Relaxed structures from a DFT study of the etch step (*NH)Si(CH3)3 + H2O(g) → *NH2 + Si(CH3)3(OH)(g) (H2O breaking the last Si-N back bond) on α-cristobalite SiO2(101) with 4.9 single silanols per nm²

They can include metastable forms, forms that only their symmetry keeps from distorting, and reference structures, such as a clean host or a free molecule. Many lattices were held, and may come from another functional. Learned potentials proposed many of the starting structures, and made any amorphous part.

A slab (3 C, 27 H, 1 N, 64 O and 33 Si atoms), relaxed in r2SCAN+rVV10 with the first 40 atoms held:
128
Lattice="12.8567 0 0 -2.0524 12.6918 0 0 0 25" pbc="T T F"
H 7.08 2.814 6
H 3.353 5.987 6
H -0.375 9.16 6
H 8.755 12.333 6
H 1.73 0.184 6.474
H 10.859 3.357 6.474
H 7.132 6.53 6.474
H 3.405 9.703 6.474
O 5.86 1.102 7.332
O 2.133 4.275 7.332
O 11.262 7.448 7.332
O 7.535 10.621 7.332
Si 6.589 2.542 7.355
Si 2.862 5.715 7.355
Si -0.866 8.888 7.355
Si 8.264 12.061 7.355
Si 2.254 0.295 7.843
O 9.267 0.518 7.774
Si 11.383 3.467 7.843
O 5.539 3.691 7.774
Si 7.656 6.64 7.843
O 1.812 6.864 7.774
Si 3.929 9.813 7.843
O 10.941 10.037 7.774
O 0 2.816 7.898
O 9.129 5.989 7.898
O 5.402 9.162 7.898
O 1.675 12.335 7.898
Si 5.232 0.017 8.345
O 2.383 1.84 8.29
Si 1.505 3.19 8.345
O 11.512 5.013 8.29
Si 10.634 6.363 8.345
O 7.785 8.186 8.29
Si 6.907 9.536 8.345
O 4.058 11.358 8.29
O 7.806 2.577 8.414
O 4.078 5.75 8.414
O 0.351 8.923 8.414
O 9.481 12.096 8.414
Si 9.11 1.722 8.847
Si 10.774 11.236 8.85
O 10.409 2.679 8.864
Si 5.379 4.893 8.852
O 6.681 5.85 8.864
Si 1.649 8.065 8.855
O 2.954 9.019 8.866
O -0.773 12.185 8.868
O 1.542 3.833 9.822
O 10.685 7.022 9.813
O 6.923 10.173 9.829
O 5.24 0.6 9.856
O 1.445 7.487 10.35
O 10.501 10.659 10.331
O 8.944 1.157 10.351
O 5.205 4.316 10.352
O 0.157 2.113 11.233
O 9.205 5.349 11.181
Si 10.002 6.757 11.241
Si 4.618 0.389 11.333
Si 0.894 3.557 11.268
O 5.447 8.546 11.261
Si 6.269 9.941 11.282
O 1.754 11.685 11.398
O -0.162 4.734 11.607
O 8.975 7.952 11.575
O 5.293 11.176 11.641
O 3.64 1.633 11.663
Si 11.051 10.812 11.845
Si 9.455 1.406 11.866
Si 5.693 4.55 11.879
Si 1.924 7.679 11.887
O -0.349 10.133 11.926
O 10.912 0.767 12.122
O 7.167 3.935 12.132
O 3.4 7.059 12.095
O 9.58 2.972 12.236
O 5.812 6.122 12.234
Si 8.713 4.328 12.344
O 2.032 9.234 12.301
O -1.647 12.368 12.255
Si 12.475 1.08 12.368
O 2.052 3.605 12.394
O 11.152 6.747 12.378
Si 4.932 7.471 12.368
O 7.437 9.924 12.404
Si 1.129 10.577 12.413
O 5.795 0.395 12.451
Si -0.389 5.874 12.737
Si 8.754 9.049 12.744
O 8.385 0.68 12.831
Si 3.386 2.776 12.789
O 4.65 3.787 12.848
O 0.886 6.861 12.827
O 10.023 10.046 12.838
Si 5.122 12.302 12.799
O -0.141 1.759 13.832
O 8.951 5.041 13.796
O 5.084 8.121 13.853
O 1.013 11.097 13.926
H 9.865 5.008 14.119
H 0.768 1.714 14.167
O 3.048 2.126 14.232
O -0.764 5.16 14.156
H 8.707 7.372 14.227
H 5.984 8.171 14.203
O 8.431 8.296 14.153
H -0.378 4.292 14.324
H 4.623 10.662 14.312
H 8.241 11.708 14.311
N 5.031 11.597 14.357
H 1.625 11.714 14.372
H 3.693 1.498 14.614
H 10.011 0.604 15.024
H 3.524 12.5 14.985
C 7.888 12.221 15.209
O 4.68 0.138 15.258
Si 6.178 11.689 15.709
H 6.897 9.327 15.889
H 8.581 11.979 16.022
H 4.644 0.037 16.215
H 7.325 1.189 16.477
H 5.247 9.515 16.52
C 6.234 9.984 16.461
C 7.563 0.23 16.949
H 6.637 10.035 17.478
H 4.612 12.557 17.458
H 8.31 0.427 17.725

A slab (3 C, 27 H, 1 N, 64 O and 33 Si atoms), relaxed in r2SCAN+rVV10 with the first 40 atoms held:
128
Lattice="12.8567 0 0 -2.0524 12.6918 0 0 0 25" pbc="T T F"
H 7.08 2.814 6
H 3.353 5.987 6
H -0.375 9.16 6
H 8.755 12.333 6
H 1.73 0.184 6.474
H 10.859 3.357 6.474
H 7.132 6.53 6.474
H 3.405 9.703 6.474
O 5.86 1.102 7.332
O 2.133 4.275 7.332
O 11.262 7.448 7.332
O 7.535 10.621 7.332
Si 6.589 2.542 7.355
Si 2.862 5.715 7.355
Si -0.866 8.888 7.355
Si 8.264 12.061 7.355
Si 2.254 0.295 7.843
O 9.267 0.518 7.774
Si 11.383 3.467 7.843
O 5.539 3.691 7.774
Si 7.656 6.64 7.843
O 1.812 6.864 7.774
Si 3.929 9.813 7.843
O 10.941 10.037 7.774
O 0 2.816 7.898
O 9.129 5.989 7.898
O 5.402 9.162 7.898
O 1.675 12.335 7.898
Si 5.232 0.017 8.345
O 2.383 1.84 8.29
Si 1.505 3.19 8.345
O 11.512 5.013 8.29
Si 10.634 6.363 8.345
O 7.785 8.186 8.29
Si 6.907 9.536 8.345
O 4.058 11.358 8.29
O 7.806 2.577 8.414
O 4.078 5.75 8.414
O 0.351 8.923 8.414
O 9.481 12.096 8.414
Si 1.648 8.063 8.849
Si 10.775 11.238 8.847
Si 9.111 1.722 8.85
O 10.409 2.68 8.862
Si 5.379 4.892 8.855
O 6.68 5.85 8.863
O 2.951 9.021 8.869
O -0.77 12.184 8.869
O 1.541 3.85 9.811
O 10.688 7.025 9.812
O 6.92 10.171 9.829
O 5.221 0.596 9.859
O 1.434 7.464 10.334
O 10.518 10.662 10.334
O 8.962 1.157 10.355
O 5.205 4.315 10.354
O 0.206 2.107 11.233
O 9.217 5.349 11.18
Si 10.011 6.757 11.242
Si 0.91 3.566 11.262
O 5.451 8.557 11.281
Si 6.273 9.953 11.29
Si 4.64 0.421 11.357
O 1.764 11.714 11.459
O -0.169 4.723 11.604
O 8.987 7.953 11.583
O 5.304 11.191 11.646
O 3.653 1.651 11.695
Si 11.054 10.819 11.849
Si 9.48 1.407 11.87
Si 5.704 4.551 11.88
Si 1.937 7.635 11.861
O -0.341 10.136 11.957
O 10.948 0.785 12.12
O 7.178 3.93 12.116
O 3.414 7.025 12.054
O 9.597 2.976 12.235
O 5.837 6.126 12.22
Si 8.721 4.326 12.341
O 2.044 9.199 12.264
O -1.625 12.367 12.272
O 5.837 0.426 12.44
Si 12.509 1.092 12.378
O 2.079 3.655 12.368
O 11.167 6.749 12.375
Si 4.937 7.461 12.364
O 7.455 9.93 12.397
Si 1.161 10.542 12.377
Si -0.385 5.862 12.735
O 8.427 0.672 12.84
Si 3.388 2.807 12.813
O 0.899 6.844 12.822
Si 8.761 9.05 12.751
O 10.038 10.044 12.844
Si 5.147 12.311 12.821
O 4.668 3.803 12.863
O -0.096 1.777 13.834
O 8.945 5.045 13.792
O 5.023 8.082 13.863
O 1.204 11.07 13.932
H 0.825 1.789 14.146
H 9.851 4.997 14.135
O 2.991 2.197 14.249
O -0.756 5.163 14.161
H 8.68 7.369 14.227
H 5.903 8.212 14.237
O 8.451 8.307 14.165
H -0.359 4.305 14.35
H 4.482 10.8 14.415
N 5.068 11.629 14.369
H 8.243 11.585 14.37
H 0.83 10.468 14.584
H 3.631 1.595 14.721
H 2.046 12.335 14.879
H 10.085 0.52 15.017
H 5.451 0.282 15.167
C 7.909 12.15 15.243
O 4.509 0.374 15.378
Si 6.166 11.726 15.746
H 6.763 9.336 15.998
H 8.584 11.911 16.073
H 7.541 1.318 16.422
C 6.132 10.042 16.549
H 5.12 9.627 16.609
C 7.601 0.345 16.922
H 6.609 0.114 17.321
H 6.526 10.094 17.568
H 8.284 0.461 17.77

A slab (3 C, 27 H, 1 N, 64 O and 33 Si atoms), relaxed in r2SCAN+rVV10 with the first 40 atoms held:
128
Lattice="12.8567 0 0 -2.0524 12.6918 0 0 0 25" pbc="T T F"
H 7.08 2.814 6
H 3.353 5.987 6
H -0.375 9.16 6
H 8.755 12.333 6
H 1.73 0.184 6.474
H 10.859 3.357 6.474
H 7.132 6.53 6.474
H 3.405 9.703 6.474
O 5.86 1.102 7.332
O 2.133 4.275 7.332
O 11.262 7.448 7.332
O 7.535 10.621 7.332
Si 6.589 2.542 7.355
Si 2.862 5.715 7.355
Si -0.866 8.888 7.355
Si 8.264 12.061 7.355
Si 2.254 0.295 7.843
O 9.267 0.518 7.774
Si 11.383 3.467 7.843
O 5.539 3.691 7.774
Si 7.656 6.64 7.843
O 1.812 6.864 7.774
Si 3.929 9.813 7.843
O 10.941 10.037 7.774
O 0 2.816 7.898
O 9.129 5.989 7.898
O 5.402 9.162 7.898
O 1.675 12.335 7.898
Si 5.232 0.017 8.345
O 2.383 1.84 8.29
Si 1.505 3.19 8.345
O 11.512 5.013 8.29
Si 10.634 6.363 8.345
O 7.785 8.186 8.29
Si 6.907 9.536 8.345
O 4.058 11.358 8.29
O 7.806 2.577 8.414
O 4.078 5.75 8.414
O 0.351 8.923 8.414
O 9.481 12.096 8.414
Si 10.773 11.238 8.846
Si 9.109 1.722 8.852
O 10.41 2.678 8.864
Si 5.378 4.891 8.855
O 6.681 5.847 8.866
Si 1.649 8.065 8.855
O 2.954 9.018 8.868
O -0.773 12.185 8.869
O 5.276 0.637 9.833
O 1.545 3.829 9.825
O 10.682 7.016 9.817
O 6.911 10.162 9.834
O 10.501 10.663 10.331
O 8.945 1.163 10.358
O 5.189 4.315 10.354
O 1.439 7.498 10.357
O 0.13 2.136 11.242
O 9.204 5.345 11.192
Si 9.996 6.756 11.245
Si 4.645 0.396 11.295
Si 0.897 3.562 11.272
O 5.484 8.539 11.328
Si 6.277 9.954 11.303
O 1.791 11.68 11.291
O 3.619 1.609 11.607
O -0.131 4.764 11.612
O 8.979 7.959 11.58
O 5.286 11.178 11.646
Si 11.064 10.835 11.834
Si 9.433 1.394 11.887
Si 5.672 4.528 11.888
Si 1.926 7.696 11.89
O -0.322 10.185 11.92
O 10.9 0.77 12.144
O 7.153 3.924 12.119
O 3.391 7.065 12.103
O 9.559 2.964 12.26
Si 8.694 4.323 12.349
O 5.778 6.094 12.262
O 2.033 9.25 12.314
Si 1.177 10.625 12.349
O -1.656 12.387 12.254
O 5.791 0.411 12.428
Si 12.458 1.098 12.379
O 2.055 3.588 12.401
O 11.151 6.755 12.383
Si 4.927 7.46 12.409
O 7.482 9.963 12.391
Si -0.387 5.89 12.742
Si 8.773 9.065 12.748
O 8.382 0.649 12.849
Si 3.38 2.722 12.757
O 4.64 3.732 12.849
Si 5.093 12.287 12.832
O 0.865 6.919 12.854
O 10.085 10.025 12.852
O -0.147 1.766 13.844
O 8.907 5.055 13.796
O 1.231 11.325 13.815
O 5.036 8.066 13.91
H 0.77 1.74 14.158
O 3.028 1.988 14.169
H 9.803 4.999 14.158
O -0.741 5.191 14.17
H 8.646 7.365 14.198
H 5.917 8.298 14.229
O 8.487 8.319 14.164
H 3.411 1.112 14.309
H -0.352 4.328 14.356
N 5.011 11.594 14.36
H -1.157 9.32 14.508
H 0.77 10.761 14.47
H 4.331 10.849 14.471
H 0.092 8.44 14.565
H 8.115 12.189 14.691
O -0.284 9.258 14.918
H 8.055 1.747 15.404
H 7.921 10.593 15.433
C 7.729 11.662 15.569
Si 5.908 11.996 15.806
C 7.704 1.106 16.218
H 6.644 1.326 16.382
H 8.306 11.996 16.437
H 5.314 9.844 16.886
H 8.251 1.391 17.122
C 5.213 10.902 17.148
H 4.151 11.103 17.316
H 5.734 11.057 18.098

A slab (17 H, 1 N, 63 O and 32 Si atoms), relaxed in r2SCAN+rVV10 with the first 40 atoms held:
113
Lattice="12.8567 0 0 -2.0524 12.6918 0 0 0 25" pbc="T T F"
H 7.08 2.814 6
H 3.353 5.987 6
H -0.375 9.16 6
H 8.755 12.333 6
H 1.73 0.184 6.474
H 10.859 3.357 6.474
H 7.132 6.53 6.474
H 3.405 9.703 6.474
O 5.86 1.102 7.332
O 2.133 4.275 7.332
O 11.262 7.448 7.332
O 7.535 10.621 7.332
Si 6.589 2.542 7.355
Si 2.862 5.715 7.355
Si -0.866 8.888 7.355
Si 8.264 12.061 7.355
Si 2.254 0.295 7.843
O 9.267 0.518 7.774
Si 11.383 3.467 7.843
O 5.539 3.691 7.774
Si 7.656 6.64 7.843
O 1.812 6.864 7.774
Si 3.929 9.813 7.843
O 10.941 10.037 7.774
O 0 2.816 7.898
O 9.129 5.989 7.898
O 5.402 9.162 7.898
O 1.675 12.335 7.898
Si 5.232 0.017 8.345
O 2.383 1.84 8.29
Si 1.505 3.19 8.345
O 11.512 5.013 8.29
Si 10.634 6.363 8.345
O 7.785 8.186 8.29
Si 6.907 9.536 8.345
O 4.058 11.358 8.29
O 7.806 2.577 8.414
O 4.078 5.75 8.414
O 0.351 8.923 8.414
O 9.481 12.096 8.414
Si 9.105 1.719 8.854
O 10.408 2.675 8.866
Si 5.378 4.891 8.854
O 6.68 5.848 8.866
Si 1.651 8.065 8.854
O 2.954 9.02 8.866
Si 10.782 11.239 8.855
O -0.774 12.196 8.866
O 5.254 0.674 9.813
O 1.526 3.831 9.825
O 10.656 7.003 9.824
O 6.902 10.18 9.826
O 8.911 1.15 10.355
O 5.184 4.313 10.351
O 1.456 7.493 10.353
O 10.6 10.671 10.359
Si 4.576 0.425 11.248
O 0.044 2.177 11.229
O 9.168 5.354 11.23
O 1.751 11.691 11.22
Si 0.84 3.589 11.259
Si 9.967 6.765 11.257
O 5.459 8.513 11.252
Si 6.236 9.936 11.273
O 3.538 1.622 11.567
O -0.173 4.804 11.584
O 8.957 7.983 11.578
O 5.206 11.13 11.632
Si 9.367 1.371 11.895
Si 5.639 4.522 11.893
Si 1.915 7.709 11.894
Si 11.059 10.889 11.9
O 10.838 0.763 12.157
O 7.114 3.923 12.156
O 3.384 7.096 12.153
O -0.321 10.304 12.172
O 9.491 2.939 12.266
O 5.752 6.087 12.269
O 2.035 9.274 12.267
O -1.699 12.457 12.278
O 5.742 0.477 12.365
Si 12.385 1.147 12.379
O 1.991 3.599 12.398
Si 8.659 4.317 12.377
O 11.119 6.778 12.394
Si 4.932 7.472 12.388
O 7.41 9.964 12.387
Si 1.234 10.672 12.382
Si 3.314 2.727 12.733
Si -0.411 5.918 12.739
Si 8.729 9.096 12.736
O 8.31 0.591 12.84
O 4.582 3.729 12.83
O 0.853 6.922 12.833
O 10.002 10.091 12.834
Si 4.987 12.274 12.764
O -0.236 1.852 13.833
O 8.899 5.015 13.833
O 1.517 11.38 13.823
O 5.162 8.146 13.854
O 2.982 1.971 14.139
O -0.759 5.179 14.15
O 8.384 8.355 14.146
H 2.458 11.356 14.097
H 3.283 1.056 14.225
H 0.674 1.81 14.164
H 9.811 4.979 14.159
H 6.077 8.143 14.171
N 4.598 11.485 14.231
H -0.408 4.289 14.281
H 8.73 7.463 14.274
H 4.889 10.516 14.318
H 4.76 11.969 15.105

A slab (17 H, 1 N, 63 O and 32 Si atoms), relaxed in r2SCAN+rVV10 with the first 40 atoms held:
113
Lattice="12.8567 0 0 -2.0524 12.6918 0 0 0 25" pbc="T T F"
H 7.08 2.814 6
H 3.353 5.987 6
H -0.375 9.16 6
H 8.755 12.333 6
H 1.73 0.184 6.474
H 10.859 3.357 6.474
H 7.132 6.53 6.474
H 3.405 9.703 6.474
O 5.86 1.102 7.332
O 2.133 4.275 7.332
O 11.262 7.448 7.332
O 7.535 10.621 7.332
Si 6.589 2.542 7.355
Si 2.862 5.715 7.355
Si -0.866 8.888 7.355
Si 8.264 12.061 7.355
Si 2.254 0.295 7.843
O 9.267 0.518 7.774
Si 11.383 3.467 7.843
O 5.539 3.691 7.774
Si 7.656 6.64 7.843
O 1.812 6.864 7.774
Si 3.929 9.813 7.843
O 10.941 10.037 7.774
O 0 2.816 7.898
O 9.129 5.989 7.898
O 5.402 9.162 7.898
O 1.675 12.335 7.898
Si 5.232 0.017 8.345
O 2.383 1.84 8.29
Si 1.505 3.19 8.345
O 11.512 5.013 8.29
Si 10.634 6.363 8.345
O 7.785 8.186 8.29
Si 6.907 9.536 8.345
O 4.058 11.358 8.29
O 7.806 2.577 8.414
O 4.078 5.75 8.414
O 0.351 8.923 8.414
O 9.481 12.096 8.414
Si 10.777 11.239 8.845
Si 9.106 1.72 8.853
O 10.409 2.677 8.865
Si 5.375 4.892 8.851
O 6.682 5.844 8.867
Si 1.651 8.067 8.851
O 2.955 9.021 8.868
O -0.772 12.188 8.868
O 5.286 0.636 9.832
O 1.521 3.829 9.828
O 10.681 6.993 9.828
O 6.928 10.161 9.835
O 5.15 4.321 10.345
O 10.547 10.652 10.333
O 8.926 1.15 10.352
O 1.449 7.507 10.352
O 9.225 5.322 11.241
Si 4.665 0.379 11.295
O 0.145 2.133 11.272
Si 0.901 3.565 11.293
Si 10.035 6.722 11.276
O 5.533 8.457 11.261
Si 6.293 9.888 11.292
O 1.804 11.663 11.271
O 3.635 1.577 11.624
O 9.01 7.926 11.616
O -0.128 4.752 11.667
O 5.272 11.076 11.671
Si 11.101 10.84 11.838
Si 9.437 1.346 11.878
Si 5.686 4.482 11.864
Si 1.964 7.678 11.877
O 7.16 3.842 11.996
O -0.291 10.174 11.973
O 10.907 0.709 12.076
O 3.432 7.036 12.052
O -1.616 12.392 12.245
O 9.559 2.907 12.283
Si 8.683 4.257 12.343
O 5.822 6.04 12.288
O 2.088 9.235 12.314
Si 1.225 10.6 12.334
O 5.824 0.373 12.415
Si 12.448 1.077 12.376
O 2.092 3.582 12.386
O 11.187 6.724 12.406
Si 4.966 7.411 12.367
O 7.474 9.874 12.402
Si 8.82 9.062 12.748
O 8.396 0.579 12.838
Si 3.396 2.705 12.762
O 4.673 3.696 12.85
Si -0.329 5.897 12.802
O 0.928 6.909 12.844
O 10.091 10.057 12.839
Si 5.11 12.221 12.819
O 8.876 4.87 13.838
O 1.337 11.34 13.789
O -0.269 1.7 13.868
O 5.061 8.073 13.851
H 8.597 5.779 13.997
H 0.624 1.89 14.185
O 3.057 1.981 14.181
H 5.941 8.256 14.201
O 8.585 8.315 14.187
H 3.372 1.074 14.276
O -0.466 5.281 14.29
N 5.039 11.459 14.319
H 11.673 4.655 14.438
H 4.55 10.582 14.421
H 1.227 10.791 14.57
H 9.233 8.473 14.877
H 5.115 11.963 15.188
